Formula; System; Functional; Remark; Result
cleavage of the SiF₂-Si back bond (the Si-Si bond) by aqueous OH⁻ and N(CH₃)₄⁺ on an edge of a ten-atom Si cluster capped with H, representing a Si(100) face; with 3 extra water molecules treated explicitly, 1 mol L⁻¹ preassembled etchant, via an associative pathway; ωB97M-V/SMD//B3LYP-D4; "this method missed its lab check; no saddle was found, so a constrained structure stands in for it"; electronic energy of the first transition state (Si–O bond formation with hydrogen transfer) with respect to the isolated reactants -29.2 kJ/mol
aqueous-phase hydrolysis of the Si-O linkage by water in the SiF₃-OSi(OH)₃ cluster representing SiO₂; +4 explicit H2O, pure H2O, associative; ωB97M-V/SMD//B3LYP-D4; "this method missed its lab check; the vibrations don't confirm a saddle"; electronic energy of the first transition state (Si-O bond formation) relative to the separated reactants -51.8 kJ/mol
oxidative attack of H₂O₂ on the Ge–Sn bond of the GeF₃–SnH₃ cluster model of GeSn in water; 3 extra explicit H2O, [etchant] = 1 M, multistep oxidation pathway; ωB97M-V/SMD//B3LYP-D4; "this method missed its lab check; no saddle was found, so a constrained structure stands in for it"; electronic energy of the first transition state (Ge-O bond formation) relative to the separated reactants -22.4 kJ/mol
the aqueous cleavage of the Si-P bond of SiF3-PH2 (a cluster model of phosphorus-doped silicon) by OH⁻; 3 further explicit waters, etchant at 1 mol/L, associative path; ωB97M-V/SMD//B3LYP-D4; "this method missed its lab check; no saddle was found, so a constrained structure stands in for it"; electronic energy of the first transition state (Si–O bond formation with hydrogen transfer) with respect to the isolated reactants -18.5 kJ/mol
the aqueous oxidation of the Si-Si bond of SiH2(SiH3)-SiH3 (a cluster model of silicon) by HO2⁻; 2 further explicit waters, etchant at 1 mol/L, multistep oxidation; ωB97M-V/SMD//B3LYP-D4; "this method missed its lab check; the vibrations don't confirm a saddle"; electronic energy of the first transition state (Si-O bond formation) relative to the separated reactants -24.9 kJ/mol
aqueous HF attack breaking the Si-O bond at Si(CH₃)₂-O in the low-κ organosilicate ring model Si(CH₃)₂O(SiH₂O); 1 M etchant, 3 more waters treated explicitly, associative channel; ωB97M-V/SMD//B3LYP-D4; "this method missed its lab check; a structure keeps a stray imaginary mode"; "electronic energy of the first transition state (Si–F bond formation with hydrogen transfer) with respect to the isolated reactants -12.0 kJ/mol; relative electronic energy of the adduct intermediate (separated reactants set to zero) -30.8 kJ/mol; electronic energy ΔE of the second TS (rupture of the Si–O bond) measured from the separated reactants -25.0 kJ/mol"
aqueous-phase H₃PO₄ attack that cleaves the Ge–O bond of the Ge-silicate model cluster GeF₃-OSi(OH)₃; 1 M etchant, 3 more waters treated explicitly, associative channel; ωB97M-V/SMD//B3LYP-D4; "this method missed its lab check; no saddle was found, so a constrained structure stands in for it"; electronic energy of the first transition state (Ge-O bond formation) relative to the separated reactants -51.3 kJ/mol
W–O bond cleavage in WO₂(OH)-OWO₂OH (WO₃ cluster model) by HF₂⁻ and NH₄⁺ in aqueous solution; 3 additional explicit water molecules, 1 M preassociated etchant, incoming ligand binds to the metal first; ωB97M-V/SMD//B3LYP-D4; "this method missed its lab check; includes the metal's uptake of water; the metal may hold too few waters; forms with a further bridge, which can be much lower, were left out"; "electronic energy of the first transition state (W–F bond formation with hydrogen transfer) with respect to the isolated reactants -122.3 kJ/mol; electronic energy ΔE of intermediate 1 (bond unbroken, new ligand other than H₂O on the metal centre) with respect to the free reactants -169.1 kJ/mol; TS2 electronic energy relative to separated reactants (W-F bond forming, H transfer) -125.3 kJ/mol; electronic energy change from separated reactants to the second intermediate, in which the metal has gained a ligand other than water and the bond is still intact -199.2 kJ/mol; E_elec(PC) rel. to isolated reactants -157.4 kJ/mol"